Within HSE06, titanium vanadium aluminum nitride (Ti2VAlN2) [Imm2] (remark: doubtful: the average over energy may be far from the value at the Fermi level itself, and can even change the other way) is found to have a density of states within about 0.2 eV of the Fermi energy of 0.426 states/eV per atom.